Computed values

Calculations on a surface Ru atom (bonded to H and 9 Ru, and to C of the adsorbate; 1.2 Å below the adsorbate-free surface's top heavy atom) beside intact adsorbed CH3 on O-precovered Ru(0001) (0.25 ML, hcp sites, 2×2) (coverage = 0.99/nm2) with r2SCAN+rVV10 yield a bonded Ru–H distance of 2.00 angstrom, a shortest Ru–Ru bond length of 2.58 angstrom, a maximum bond distance r_max(Ru–Ru) of 2.72 angstrom and a Ru–C bond length to the adsorbate of 2.33 angstrom.